reaction CCO* → CO* + C* on Ir(111) precovered with 3.9 CO per nm², surface cell area 1.03 nm² by harmonic transition-state theory on rev-vdW-DF2 (remark: this method missed its lab check on clean surfaces' barriers) → log10 k_fwd (s⁻¹) at 200 °C 6.0, log10 k_fwd (s⁻¹) at 300 °C 7.2, log10 k_fwd (s⁻¹) at 400 °C 8.0, 300 °C reverse rate constant per site at unit coverages, log10(k/s⁻¹) 2.6
Rh(PF3)* → Rh* + PF3* on the Al/Rh-terminated (110) surface of RhAl by harmonic transition-state theory on rev-vdW-DF2 (remark: this method missed its lab check on barriers) → log10 k_fwd (s⁻¹) at 200 °C 1.5, log10 k_fwd (s⁻¹) at 300 °C 3.4, log10 k_fwd (s⁻¹) at 400 °C 4.7, 300 °C reverse rate constant per site at unit coverages, log10(k/s⁻¹) 3.9
CHNH* → HCN* + H* on Ru(10-15) by harmonic transition-state theory on optB88-vdW//rev-vdW-DF2 (remark: the same calculation in rev-vdW-DF2 missed its lab check on barriers) → log10 k_fwd (s⁻¹) at 200 °C 3.4, log10 k_fwd (s⁻¹) at 300 °C 5.2, log10 k_fwd (s⁻¹) at 400 °C 6.4, 300 °C reverse rate constant per site at unit coverages, log10(k/s⁻¹) 0.5
reaction RhO(EtCp)* → RhO* + (EtCp)* on Rh(111) by harmonic transition-state theory on r2SCAN+rVV10//rev-vdW-DF2 (remark: the same calculation in rev-vdW-DF2 missed its lab check on barriers; DFT didn't follow the whole path; the slab's lower magnetic state isn't used) → log10 k_fwd (s⁻¹) at 200 °C 4.8, log10 k_fwd (s⁻¹) at 300 °C 6.1, log10 k_fwd (s⁻¹) at 400 °C 7.0, 300 °C reverse rate constant per site at unit coverages, log10(k/s⁻¹) 7.0
the reaction CoCp(CO)2* → CoCp(CO)* + CO* on Al/Co-terminated CoAl(110) by harmonic transition-state theory on r2SCAN+rVV10//rev-vdW-DF2 (remark: the same calculation in rev-vdW-DF2 missed its lab check on barriers; the program warned about an electronic state; it probably has a faster way to split; the slab's lower magnetic state isn't used) → log10 k_fwd (s⁻¹) at 200 °C 12.3, log10 k_fwd (s⁻¹) at 300 °C 12.2, log10 k_fwd (s⁻¹) at 400 °C 12.2, 300 °C reverse rate constant per site at unit coverages, log10(k/s⁻¹) 3.5, log10 of the reaction probability per incident gas molecule at 300 °C 0.0
HN(CH3)2* → N(CH3)2* + H* on Si-terminated tetragonal MoSi2(112) with 14.5 preadsorbed Si atoms/nm², surface cell area 1.24 nm² by harmonic transition-state theory on r2SCAN+rVV10//rev-vdW-DF2 (remark: the same calculation in rev-vdW-DF2 missed its lab check on clean surfaces' barriers; the surface itself rearranges; the layer rearranges into a higher form than its reference, and a lower one may exist; the layer is metastable) → log10 k_fwd (s⁻¹) at 200 °C 7.0, log10 k_fwd (s⁻¹) at 300 °C 8.1, log10 k_fwd (s⁻¹) at 400 °C 8.8
reaction Al(CH3CH(CH2)CH3)(dmap)* → Al(dmap)* + CH3CH(CH2)CH3* on Al/Ni-terminated NiAl(110), dmap: 1-dimethylamino-2-propoxide by harmonic transition-state theory on RPBE//rev-vdW-DF2 → log10 k_fwd (s⁻¹) at 200 °C 0.0, log10 k_fwd (s⁻¹) at 300 °C 2.2, log10 k_fwd (s⁻¹) at 400 °C 3.7, 300 °C reverse rate constant per site at unit coverages, log10(k/s⁻¹) 5.8
BHCl* → BH* + Cl* on Ni(111) by harmonic transition-state theory on RPBE//rev-vdW-DF2 (remark: the saddle has no imaginary mode on a rigid slab) → log10 k_fwd (s⁻¹) at 200 °C 5.7, log10 k_fwd (s⁻¹) at 300 °C 6.9, log10 k_fwd (s⁻¹) at 400 °C 7.7, 300 °C reverse rate constant per site at unit coverages, log10(k/s⁻¹) 6.9
reaction Ti(N(CH3)2)(Cp)* → Ti(Cp)* + N(CH3)2* on Si-terminated C49-TiSi2(021) (axes a < c < b) by harmonic transition-state theory on RPBE//rev-vdW-DF2 (remark: no saddle was found on the path) → log10 k_fwd (s⁻¹) at 200 °C 13.0, log10 k_fwd (s⁻¹) at 300 °C 13.1, log10 k_fwd (s⁻¹) at 400 °C 13.1, 300 °C reverse rate constant per site at unit coverages, log10(k/s⁻¹) 4.3
CHCHCHCHCH* + O* → CHCHCHCHC* + OH* on Co(0001) by harmonic transition-state theory on RPBE//rev-vdW-DF2 → common logarithm of the rate constant of the forward reaction in s⁻¹ per site, at 200 °C and unit coverages 2.8, common logarithm of the rate constant of the forward reaction in s⁻¹ per site, at 300 °C and unit coverages 4.7, common logarithm of the rate constant of the forward reaction in s⁻¹ per site, at 400 °C and unit coverages 6.0, 300 °C reverse rate constant per site at unit coverages, log10(k/s⁻¹) 5.1
Ta(NH)Cl2* dissociation to TaNCl2* + H* over ε-TaN(10-11) with N termination by harmonic transition-state theory on RPBE//rev-vdW-DF2 (remark: the barrier may be far too high, as the path may not begin at the reactant's lowest pose) → log10 k_fwd (s⁻¹) at 200 °C 2.2, log10 k_fwd (s⁻¹) at 300 °C 4.1, log10 k_fwd (s⁻¹) at 400 °C 5.4, 300 °C reverse rate constant per site at unit coverages, log10(k/s⁻¹) -2.3
reaction Al(CH3CH(CH2)CH3)3* → Al(CH3CH(CH2)CH3)2* + CH3CH(CH2)CH3* on Al-terminated RuAl(100) by harmonic transition-state theory on optB88-vdW//rev-vdW-DF2 (remark: the same calculation in rev-vdW-DF2 missed its lab check on barriers) → log10 k_fwd (s⁻¹) at 200 °C 8.5, log10 k_fwd (s⁻¹) at 300 °C 9.4, log10 k_fwd (s⁻¹) at 400 °C 10.0, 300 °C reverse rate constant per site at unit coverages, log10(k/s⁻¹) 7.4, log10 of the reaction probability per incident gas molecule at 300 °C 0.0